crystal & symmetry & functional & elastic constant (C44) [GPa] & elastic constant (C55) [GPa] & elastic constant (C66) [GPa] & elastic constant (C15) [GPa] & elastic constant (C25) [GPa] & elastic constant (C35) [GPa] \\
\hline
RhRu5Ta4 & C2/m, no. 12 & r2SCAN meta-GGA & 124 & 117 & 143 & 18.0 & 3.6 & -14.8 \\